Simulation summary

Compound  System  Method  Remark  log10(equilibrium coverage) of the molecularly adsorbed species at 250 °C, as a fraction of sites and with reactions neglected
methylated amorphous SiO2 with 2.8 Si-CH3/nm² and 1.4 OH/nm² (model of SiOCH)  tricarbonyl(trimethylenemethane)ruthenium adsorbed on a full inhibitor layer of butyltrihydroxysilane (bound by Si(nBu)(OH)3 → SiC4H11O3* + H*; 2.8 per nm²), less one molecule per cell,, 10 Pa gas pressure, 1.45 nm² cell  transition-state theory on ωB97M-V//r2SCAN+rVV10  not checked against measurements; one patch of a glass that a learned potential made; the slab may have a lower form; with estimated vibrations  -6.2